Computed values

Calculations on Y2Fe3Sn5 (C2/m) with r²SCAN yield a N(EF) including spin-orbit coupling of 0.43 per eV per atom.
With r²SCAN, we obtain for hexagonal Sc5Sb (P-62m) a N(EF) including spin-orbit coupling of 0.77 per eV per atom.
Calculations on hexagonal MnPtZn (P-62m) with r²SCAN yield a N(EF) including spin-orbit coupling of 0.42 per eV per atom and a cohesive energy with SOC of 3.82 eV atom⁻¹.
With r²SCAN, we obtain for HfTaRu2 (Fm-3m) a N(EF) including spin-orbit coupling of 0.74 per eV per atom and a cohesive energy with SOC of 7.04 eV atom⁻¹.